P-6m2 TaN(10-11) on top of Pnma CuSbS2(001) by r2SCAN+rVV10 => shortest distance across 2.40 Å, interface dipole -1.05 eV
P4/mmm MnPt(001) on Pnma Sb2Se3(100) by r2SCAN+rVV10 => shortest distance across 2.43 Å, interface dipole 0.42 eV